Simulation summary

r²SCAN run on Al3 Ga1 O6 (space group R-3, No. 148), R-3 order with 50% unlike pairs (remark: doubtful: it includes the strain energy of another functional's geometry) finished: total-energy difference E − E(ordered R3) = 3.285 meV per atom